{"compound": "CH₂CHC(O)CHC* → CHCHC(O)CHC* + H* on Ru(0001)", "method": "optB88-vdW//rev-vdW-DF2", "remark": "the same calculation in rev-vdW-DF2 missed its lab check", "activation barrier from the adsorbed reactant [eV]": 0.53}